Crystal & Space group & System & Functional & P K-edge E_0 (first inflection, FCH) [eV] & Photon energy of the first P K-edge NEXAFS peak (FCH) [eV] & σ_abs at the first P K-edge XAS peak (FCH) [Mb] & P K-edge XAS energy at maximum intensity, E_max (FCH) [eV] \\
\hline
Li₄P₃Sr & P4/mmm, no. 123 & element: P, hole: whole & r2SCAN, with a whole hole & 2141.4 & 2143.8 & 0.128 & 2148.1 \\